Calculated properties

1. Ba2InAs2F (P42/mcm), (100) surface: r2SCAN+rVV10 surface energy 0.6 J/m²
2. Ti3Al3La5O18(10-1) surface (P-1): r²SCAN surface energy 1.4 J/m²
3. LaAsN2(010) surface (P21/c): r²SCAN surface energy 0.4 J/m²
4. SnZnMgO4(001) surface (I-42d): r²SCAN surface energy 1.4 J/m²
5. Ca4LaPd3 (I4/mcm), (001) surface: r²SCAN surface energy 0.5 J/m²
6. GaSi3C3N(010) surface (Pmm2): r²SCAN (remark: may be polar) surface energy 2.5 J/m²
7. Cd3MgSb8Si2Br16(01-13) surface (P3m1): r2SCAN+rVV10 (remark: may be polar) surface energy 0.3 J/m²
8. MnRh2Ir2Ga3 (F-43m), (110) surface: r²SCAN surface energy 1.8 J/m²
9. Nb2Ga2Sr3BaO12(011) surface (Ibam): r²SCAN surface energy 1.3 J/m²
10. Ir2BaO6(0001) surface (P63/mcm): r²SCAN surface energy 0.7 J/m²
11. GeSi4C5(301) surface (P21): r²SCAN surface energy 2.8 J/m²
12. β-BiFeO3 (Pnma), (110) surface: r2SCAN+U surface energy 0.9 J/m²
13. LiTaO3 (Pnma), (011) surface: r²SCAN surface energy 0.8 J/m²
14. Fe2ScTbSi4(211) surface (P21/m), no spin: r²SCAN surface energy 1.6 J/m²
15. Ba5Sn2O9 (I4/mmm), (001) surface: r²SCAN surface energy 0.5 J/m²
16. Zr2LaN3(0001) surface (P-3m1): r²SCAN surface energy 1.7 J/m²